First-principles data

formula & symmetry & case & method & remark & ΔE_sub [eV] \\
\hline
TiTa2VC3 & R3m & Si substituting for C (next to 3 Ta and 3 V), 1 in 12 & optPBE-vdW & doubtful: it includes the strain energy of another functional's geometry & 1.99 \\
HfNb2Mo3 & P4/mmm & Mn substituting for Nb, 1 in 8 & SevenNet-0 (machine-learned potential) & - & 0.73 \\
tetragonal BaH₅O₃Br & P4/nmm & N_O (1-fold site), 1 in 12 & rVV10 & doubtful: this method may have relaxed the cell to another structure than the given one & 5.13 \\
Ti2TaNbN4 & I4/mmm & S substituting for N (next to 1 Nb, 1 Ta and 4 Ti), 1 in 20 & HSE06 & doubtful & 2.17 \\
monoclinic BaMgB₂O₅ & C2 & Rb_Ba, 1 in 6 & optB86b-vdW & doubtful: it includes the strain energy of another functional's geometry & 4.85 \\
SnGe9Si2 & Cm & As substituting for Ge (site 4 of 9), 1 in 27 & HSE06 & doubtful: it includes the strain energy of another functional's geometry & 0.70 \\
orthorhombic Pb₄SnSe₂Te₃ & Fmm2 & Sb_Pb (site 3 of 4), 1 in 12 & GAM & doubtful & 1.53 \\
NaH2I & P21/m & Br substituting for I, 1 in 8 & rev-vdW-DF2 & - & -0.48 \\
orthorhombic SrCuInS₃ & Cmcm & I_S (5-fold site), 1 in 18 & r2SCAN+SOC & doubtful: it includes the strain energy of another functional's geometry & 1.11 \\
rhombohedral Sc₃InGaN₅ & R3m & Sn_In, 1 in 4 & PET-OMat-S (machine-learned potential) & - & 0.23 \\
cubic perovskite BaNbO₃ & - & Cd_Nb, 1 in 8 & r2SCAN+SOC & - & 2.81 \\
Y3GeTe2 & C2/m & Cl substituting for Te (site 1 of 3), 1 in 12 & HSE06 & - & 0.45 \\
monoclinic Nb₂Pt₃ & C2/m & Au_Pt (next to 8 Nb and 4 Pt), 1 in 21 & r2SCAN & - & 1.04 \\
Li2O & Fm-3m & Mn substituting for Li, 1 in 32 & MS1 & doubtful: it includes the strain energy of another functional's geometry & 4.80 \\
monoclinic Ga₂AlAsSb₂ & Pm & Sn_Ga (site 3 of 4), 1 in 8 & PBEsol & doubtful & 0.77 \\
rhombohedral PbCdSe₂ & R3m & Sb_Se (3-fold site), 1 in 14 & SCAN+rVV10 & doubtful: it includes the strain energy of another functional's geometry & 2.23 \\
gray antimony (Sb) & - & Au_Sb, 1 in 32 & BEEF-vdW & doubtful: it includes the strain energy of another functional's geometry & 0.65 \\
hexagonal MgLaSn & P6₃/mmc & As_Sn, 1 in 12 & r2SCAN & - & -0.67 \\
Y2Si2O7 & P21/m & Ta substituting for Y, 1 in 8 & r2SCAN & - & 6.28 \\
tetragonal NiIn₆ & P4/mmm & Pb_In (site 3 of 3), 1 in 24 & HSE06 & doubtful: the cells may differ in a second way, such as a distortion that only some of them made, so their differences needn't come from the stated change & 0.21 \\
CaAg5F8 & I-4 & Cl substituting for F (2-fold site), 1 in 16 & HSE06 & - & 0.92 \\
tetragonal BeCdGeO₄ & I4̄ & Pb_Ge, 1 in 5 & SevenNet-0 (machine-learned potential) & - & 3.83 \\
triclinic Ta₃Ti₂VC₆ & P1̄ & W_Ta (site 2 of 2), 1 in 6 & SCAN+rVV10 & doubtful: it includes the strain energy of another functional's geometry & 1.62 \\
monoclinic Hg₃STe₂ & C2 & I_Te, 1 in 8 & HSE06 & doubtful: it includes the strain energy of another functional's geometry & 0.56 \\
InGa3Al2N6 & P3m1 & Cd substituting for Ga (site 1 of 3), 1 in 12 & LDA & doubtful: it includes the strain energy of another functional's geometry & 3.66 \\
monoclinic Cu₂B₂S₃Se & C2 & Hg_Cu, 1 in 8 & LDA & doubtful: it includes the strain energy of another functional's geometry & 2.78 \\
Mg3Y3PdGa2 & P31m & La substituting for Y, 1 in 9 & PET-OMAD-S (machine-learned potential) & - & 0.31 \\
Bi2CuO4 & P4/ncc & Se substituting for O, 1 in 16 & r2SCAN+D4 & not the ground state; doubtful: it includes the strain energy of another functional's geometry & 3.08 \\
TlHSnF6 & P1 & Nb substituting for Sn, 1 in 4 & PBEsol & - & -2.35 \\
trigonal Sc₂Pd₃Al & P3̄m1 & Cd_Al, 1 in 8 & r2SCAN+SOC & doubtful: it includes the strain energy of another functional's geometry & 0.68 \\
tetragonal ordered In₀.₇₅Al₀.₂₅P & I4̄2m & Zn_In (site 1 of 2), 1 in 12 & PBEsol & - & 0.69 \\
Hf4ZrS10 & P-3m1 & Sn substituting for Hf (site 2 of 2), 1 in 12 & rVV10 & - & 4.11 \\